compound & symmetry & functional & result \\
\hline
ScGa$_2$Br$_5$ & No. 15 & r2SCAN+rVV10 & theoretical least direct gap 2.33 eV \\
LaScIrO6 & P-31c & HSE06 & theoretical least direct gap 2.03 eV \\
Rb2K2HgSb2 & R-3m & HSE06 & theoretical least direct gap 1.57 eV; theoretical band gap with spin-orbit coupling 1.40 eV; theoretical least direct gap with spin-orbit coupling 1.40 eV \\
La$_2$YAuTe$_5$ & No. 36 & HSE06 & theoretical least direct gap 0.46 eV; theoretical band gap with spin-orbit coupling 0.40 eV; theoretical least direct gap with spin-orbit coupling 0.40 eV \\
Li$_6$CoFe(CO$_3$)$_2$(PO$_4$)$_2$ & No. 6 & r2SCAN+U & theoretical least direct gap 2.57 eV \\
Sr$_2$FeO$_3$ & No. 71 & r2SCAN+U & theoretical least direct gap 2.10 eV \\
Cs$_2$CrH$_4$F$_{10}$ & No. 14 & HSE06 & theoretical least direct gap 3.34 eV \\
Li$_7$OF$_5$ & No. 63 & HSE06 & theoretical least direct gap 6.29 eV; theoretical band gap with spin-orbit coupling 6.28 eV \\